First-principles data

At the rev-vdW-DF2 level, adsorbed Ti(CH3C(CH2)CH3)Br3 on the aluminum-terminated (110) surface of Al3Ti (remark: this method missed its lab check; some starts fell apart, so it may be short-lived) shows a formation energy taking Ti(s), HBr(g), CH4(g) and H2(g) as the reference states of -2.76 eV.
At the DD-PBE0 on HSE06 geometries level, N on C's site next to O on C's site in 4H-SiC [P63mc] (4H polytype, charge 0, spin 1/2, on the hexagonal site of C and the quasi-cubic site of C, about Cs symmetry, nucleus: C with 4 Si at 1.86 to 1.89 Å, 4.46 Å from the atom with the most spin, mean of 2 alike) (remark: this charge is never the stable one) shows a carbon-13 contact hyperfine coupling of 16.3 MHz, a ¹³C anisotropic hyperfine parameter b (A∥ = a + 2b) of 0.70 MHz and a Voronoi spin population of the atom of 0.010 electrons.
According to LC-ωPBE-D3(BJ)/SMD//B3LYP-D4 with no outer waters, the aqueous equilibrium [Cu(H2O)4]⁺ + C6H6NO6³⁻ ⇌ [Cu(C6H6NO6)(H2O)]²⁻ + 3 H2O (ligand, in any protonation state: nitrilotriacetate) (remark: the same calculation in ωB97M-V/SMD missed its lab check; the method's mean absolute error on like measurements is 8.8 log units) has a decadic logarithm of the complexation constant at 25 °C of 18.9.
According to r2SCAN-D4//ωB97X-D3(BJ), the gas-phase dissociative electron attachment e⁻ + TaF → Ta⁻ + F (remark: not checked against measurements; includes a large, rough spin-orbit shift; an atom's spin-orbit lowering may be too small) has a thermochemical threshold at 0 K of 5.80 eV.
According to rev-vdW-DF2, Ni/Si-terminated NiSi(010) with one Si atom 5.0 Å below the surface replaced by Ge (indices refer to a cell with b < a < c) (remark: this method missed its lab check on pure metals) has a substitutional energy of Ge at the Si site (μ_Ge and μ_Si from the pure solids) of 0.48 eV.
According to r2SCAN meta-GGA, an O atom (bonded to 3 In and 1 Zn at 2.00 to 2.31 Å) in amorphous mixed oxide of indium, gallium and zinc in the atomic proportions 5:1:3 (pristine, quenched model 2) (remark: such values missed their lab check; a learned potential made the glass) has a NQCC C_Q for ¹⁷O of -2.10 MHz and an EFG tensor asymmetry of 0.42.
At the HISS level, an interstitial H atom near the interface of Al0.5Ga0.5N strained in-plane to GaN(0001) (in GaN, 5.3 Å from the Ga-face GaN(0001)/Al0.5Ga0.5N interface (no. 1), bonded to 1 N for q = +1 and 3 Ga for q = -1) (remark: one site in one model; a metastable level in HSE06; the same calculation in HSE06 missed its lab check) shows an ε(0/-1) − E_VBM, GaN of 2.42 eV.
At the HISS + transition-state theory with a kT/h prefactor level, silicon dangling bond with two Si neighbors and one O neighbor, near the interface between Si(001) and SiO2 (1.2 Å into the Si from interface 1, total charge +1, reaction: Si-H → bare Si + H in a nearby bond) (remark: one path at one site in one model; the same calculation in HSE06 missed its lab check) shows a common logarithm of the zero-point-corrected back-reaction rate in s⁻¹ at 125 °C of 6.1 and a common logarithm of the zero-point-corrected back-reaction rate in s⁻¹ at 400 °C of 9.1.
At the r2SCAN ΔSCF on HSE06 geometries level, an O atom (bonded to 1 H at 0.96 Å, 1 Si at 1.67 Å and 1 Zr at 2.32 Å; bonded to the added H; 0.9 Å into the amorphous SiO2 from the interface) at interstitial H (charge +1; 1.4 Å into the amorphous SiO2 from the interface) in a stack of amorphous SiO2 with an orthorhombic Hf0.5Zr0.5O2(100) overlayer (remark: atoms' shifts narrowly missed their lab check; one small model of the interface; the alloy is an ordered stand-in) shows a defect-induced shift in the O 1s binding energy of the same atom of 3.37 eV.
At the RPBE on rescaled rev-vdW-DF2 geometries level, one As atom filling a single Al vacancy 4.1 Å beneath the Al/Co-terminated (110) facet of CoAl (remark: the same calculation in rev-vdW-DF2 missed its lab check on pure metals) shows a substitution energy of As for Al (As referenced to gas-phase AsH3 minus 3/2 H2, Al to solid Al) of 1.01 eV.
According to scalar-relativistic ωB97M-V, a neutral Mg atom interacting with a neutral Zn atom in vacuum (lowest-energy state found, with respect to the isolated atoms) (remark: not checked against measurements) has a pair interaction energy at an interatomic distance of 1.1 Å of 39.07 eV, a pair interaction energy at an interatomic distance of 1.2 Å of 26.75 eV, a pair interaction energy at an interatomic distance of 1.3 Å of 19.00 eV, a pair interaction energy at an interatomic distance of 1.4 Å of 13.90 eV, a pair interaction energy at an interatomic distance of 1.5 Å of 10.39 eV and a pair interaction energy at an interatomic distance of 1.6 Å of 7.833 eV.
According to HSE06 hybrid DFT, Ir in an interstitial position in c-Si (spin magnetic moments of 1 and 0 μB in charge states 0 and -1, respectively) (remark: such values missed their lab check) has a FWHM at 0 K of the luminescence from electron capture by a centre of charge 0 of 0.10 eV and a full width at half maximum of the emission band at 0 K for hole capture at charge -1 of 0.09 eV.
According to r2SCAN+rVV10, Si-substitutional N in freestanding ML MoSi2N4 (remark: the carrier is lower when delocalised; such values missed their lab check) has a transition level ε(0/+1) measured from the VBM of -0.81 eV, a transition level ε(0/+1) measured down from the CBM of 2.72 eV and an ε(+1/0) − E_vac of -6.28 eV.
According to transition-state theory on r2SCAN+rVV10, the etch step (*O)2SiF2 + CH2F2(g) → (*O)SiF3 + *OCH2F (CH2F2 breaking the Si-O back bond; once the site has reacted with 1 HF) on hydroxylated α-cristobalite SiO2(101) (4.9 OH/nm², single silanols) (simulation box with 1.63 nm² in-plane area) (remark: this method missed its lab check on barriers) has a log10 of the rate of passage through the TS in s⁻¹ per free site from the gas-phase reactant at 1 Torr and 25 °C of -31.5, a log10 of the rate of passage through the TS in s⁻¹ per free site from the gas-phase reactant at 1 Torr and 250 °C of -17.4, a log10 of the rate of passage through the TS in s⁻¹ per free site from the gas-phase reactant at 1 Torr and 600 °C of -9.7, a log10 of the elementary-step rate constant in s⁻¹ from the adsorbed state at T = 25 °C of -26.2, a log10 of the elementary-step rate constant in s⁻¹ from the adsorbed state at T = 250 °C of -10.1 and a log10 of the elementary-step rate constant in s⁻¹ from the adsorbed state at T = 600 °C of -1.4.
At the ωB97M-V//ωB97X-D3(BJ) level, gaseous SiClI2⁺ (cation of: chlorodiiodosilyl radical) shows a ground-state 2S + 1 value of 1.
At the HSE06 hybrid DFT level, CaPdPb [Pnma, orthorhombic] (r2SCAN-relaxed structure, b < a < c) shows a resistivity–mean free path product for transport along a, constant-λ approximation of 26.4 ×10⁻¹⁶ Ω m², a resistivity–mean free path product for transport along b, constant-λ approximation of 19.6 ×10⁻¹⁶ Ω m², a ρ₀λ product along c (constant mean free path approximation) of 17.5 ×10⁻¹⁶ Ω m² and a ρλ (constant λ, from direction-averaged σ) of 20.6 ×10⁻¹⁶ Ω m².